Al2O3 on In-terminated InP(001), added P atom (bonded to 3 O at 1.50 to 1.60 Å and 1 P at 2.16 Å; 0.4 Å into the InP from the interface) at P on In's site (charge +2; 0.4 Å into the InP from the interface) in a stack by HSE06 (remark: one small model of the interface; includes a wider rearrangement of the stack; atoms move off their sites) -> ground-state IAO charge of P 1.83 e
Al2O3 on (001)-oriented Si, added P atom (bonded to 1 O at 1.65 Å and 2 Si at 2.30 to 2.31 Å; 0.5 Å into the Si from the interface) at a Si dangling bond (backed by two Si and one O) with P in place of the Si (charge 0; 0.5 Å into the Si from the interface) in a stack by HSE06 (remark: one small model of the interface) -> ground-state IAO charge of P 0.38 e